{"formula": "a-InGaZnO4 (low density, 5.24 g/cc)", "case": "Ga atom (bonded to 4 O; 3.38 Å from the defect) at an O vacancy holding two H (charge 0; as two H on metals; the missing O was bonded to 2 In and 2 Zn; nearest metals Zn at 2.1 Å, In at 2.2 Å, Zn at 2.6 Å, In at 3.2 Å and Ga at 3.4 Å)", "xc": "r2SCAN", "remark": "such values missed their lab check; a learned potential made the glass; includes a lasting rearrangement of the glass", "⁷¹Ga C_Q [MHz]": 15.5, "EFG asymmetry parameter η": 0.40}
{"formula": "surface reaction Al(CH3)2Br* → Al(CH3)2* + Br* on the Al-terminated γ-TiAl(110) surface", "xc": "harmonic transition-state theory on r2SCAN+rVV10//rev-vdW-DF2", "remark": "the same calculation in rev-vdW-DF2 missed its lab check on barriers; a lower minimum than the products' lies just after the saddle; the slab's lower magnetic state isn't used", "log10 of the reverse rate constant in s⁻¹ at 300 °C, per site at unit coverages": 13.1}
{"formula": "Si(100)-(2×1):Cl with one Cl per dimer atom", "case": "AsH3 adsorbed, slab cell with a surface area of 1.18 nm²", "xc": "rev-vdW-DF2//r2SCAN+rVV10", "remark": "not checked against measurements", "molecular adsorption energy (negative if bound) [eV]": -0.14}
{"formula": "4H-carborundum", "case": "La at the Si position, 4H structure, k site of the Si sublattice, defect charge -1", "xc": "HSE06", "remark": "from a small supercell, whose images affect the defect strongly", "separation between the lanthanum atom and each of its 3 nearest carbon atoms [Å]": 2.28, "force constant k of the La–C stretch (3 nearest C atoms) [eV/Å²]": 11.4, "separation between lanthanum and its 4th closest neighboring carbon atom [Å]": 2.32, "bond-stretching force constant k between La and its 4th closest C atom [eV/Å²]": 9.8}
{"formula": "clean Ru(0001)", "case": "bis(ethylcyclopentadienyl)ruthenium adsorbed on a full inhibitor layer of hexafluoroacetylacetone (enol) (bound by Hhfac → C5HO2F6* + ½ H2; 2.5 per nm²), 10 Pa gas pressure, 1.57 nm² cell", "xc": "transition-state theory on rev-vdW-DF2//r2SCAN+rVV10", "remark": "not checked against measurements; with estimated vibrations", "common logarithm of the fraction of sites occupied by the intact molecule at equilibrium at 250 °C, disregarding reactions": -9.3}
{"formula": "gas-phase ion-pair formation e⁻ + Mo(cod)(CO)4 → Mo(cod)(CO)3⁻ + CO⁺ + e⁻", "case": "cod: 1,5-cyclooctadiene", "xc": "B2GP-PLYP-D3(BJ)//ωB97X-D3(BJ)", "remark": "not checked against measurements", "0 K thermochemical limit for the reaction [eV]": 14.22}
{"formula": "single Mn atom on freestanding 1T-PtS2 monolayer with one S vacancy in the top S layer", "xc": "HSE06+rVV10 on r2SCAN+rVV10 geometries", "remark": "the same calculation in r2SCAN+rVV10 missed its lab check; a lower state that displaces an atom of the sheet isn't counted", "binding strength at the deepest site, measured from the isolated atom (positive if bound) [eV]": 3.67, "relative energy of the deepest site (zero: adatom on pristine sheet) [eV]": -1.33}
{"formula": "Mo(110) with 0.9 F per nm² on its terrace", "case": "etch step *MoF4 + *F → MoF5(g) (the Mo is an adatom, and takes F from the terrace), 1.12 nm² cell", "xc": "transition-state theory on r2SCAN+rVV10", "remark": "not checked against measurements; the products lie above the transition state", "log10 of the barrier-crossing rate constant in s⁻¹ at 25 °C": -5.0, "log10 of the barrier-crossing rate constant in s⁻¹ at 250 °C": 2.4, "log10 of the barrier-crossing rate constant in s⁻¹ at 600 °C": 6.3}
{"formula": "isolated Rh atom on defective free-standing ML 1H-MoSe2 (one V_Se, upper Se sublayer)", "case": "at its adsorption site for approach from above", "xc": "r2SCAN+rVV10", "Bader charge of Rh [e]": -0.19, "atomic moment of rhodium by Hirshfeld analysis [μB]": 0.81, "spin moment of the whole cell (N↑ − N↓) [μB]": 1, "shortest Rh–Mo distance d_min [Å]": 2.53}
{"formula": "amorphous Si3N4 surface with 4.3 NH2 nm⁻² and 4.3 NH nm⁻²", "case": "reaction N-H* + MoO2Cl2 → N-MoO2Cl* + HCl at a full inhibitor layer of 1,2,4-triazole (bound by triazole + NH2* → C2H2N3* + NH3; 3.4 per nm²), less one molecule per cell,, 10 Pa gas pressure, 1.16 nm² cell", "xc": "transition-state theory on rev-vdW-DF2//r2SCAN+rVV10", "remark": "not checked against measurements; its edge-sharing tetrahedra may be unusually reactive; one patch of a glass that a learned potential made; the slab has a lower form; with estimated vibrations", "lg(r_net / s⁻¹) per site, competing pathways excluded, T = 250 °C": -4.5, "lg(r_net / s⁻¹) per site, competing pathways excluded, T = 400 °C": -3.7, "lg(r_net / s⁻¹) per site, competing pathways excluded, T = 550 °C": -3.2}
{"formula": "clean Cu(111)", "case": "reaction RuO4 → RuO3* + O* at a full inhibitor layer of 1,3-dimethylimidazol-2-ylidene (bound by IMe → C5H7N2* + ½ H2; 3.4 per nm²), less one molecule per cell,, slab cell with a surface area of 1.48 nm²", "xc": "r2SCAN+rVV10", "remark": "the inhibitors move aside, over an unknown barrier", "Bader net atomic charge of the reacting Ru at the saddle point [e]": 1.47, "Bader net atomic charge of the reacting O at the saddle point [e]": -1.06}
{"formula": "Co(C2H5)Cl* + H* -> CoCl* + C2H6* on Co (0001)", "xc": "rev-vdW-DF2", "remark": "the saddle is only one stage's, and another may be higher; DFT didn't follow the whole path", "length of the breaking Co-C bond in the transition state [Å]": 2.03, "C-H separation at the saddle point for the nascent bond [Å]": 1.63, "absolute value of the transition-state imaginary frequency, frozen slab [cm⁻¹]": 540, "q_Bader(ads) at the TS [e]": -0.30, "ZPE correction to the forward barrier [eV]": 0.00}